With r2SCAN, we obtain for BaFe2AsN2 (P21/m) a Bader partial charge averaged over Ba sites of 1.52 e, a Bader partial charge averaged over Fe sites of 0.82 e, a Bader partial charge averaged over As sites of -0.72 e and a Bader partial charge averaged over N sites of -1.21 e.
Calculations on monoclinic Li4ScCrO6 (C2, No. 5) with r2SCAN+U shifted to the HSE06 gap yield a calculated absorption onset relative to the band gap of 0.00 eV, an E_onset (direct absorption, α = 10/μm) of 2.33 eV, a direct absorption coefficient at 589 nm of 0.00 per μm and a maximum theoretical PV efficiency for a 0.5-micrometer-thick absorber (direct absorption only) of 17.3 %.